Computed values

r2SCAN, of the electrons alone, at long wavelengths gives KTa3O5F6 in No. 189 a real part of the refractive index of 1.722 and a birefringence Δn of 0.362.

G₀W₀@r2SCAN predicts that LiVWO6 in No. 146 (start: r²SCAN) has a lowest direct QP gap from one-shot GW starting from r2SCAN of 4.15 eV and a G₀W₀/r²SCAN gap difference E_g(direct) − E_g(fundamental) of 0.07 eV.